ωB97M-V//r²SCAN+rVV10 run on a-SiO2 with 1.4 free OH/nm², ligand transfer O* + PF5 → O-PF4* + F*, which hands F to a top Si atom (originally bonded to 4 O), 1.45 nm² cell (remark: not checked against measurements; one patch of a glass that a learned potential made; the site is in a strained three-membered ring; the surface is metastable, as it has a lower form) finished: activation barrier relative to the adsorbed state = 0.41 eV, saddle-point energy relative to the separated reactants = -0.17 eV, overall barrier (largest rise from any state to a later one) = 0.41 eV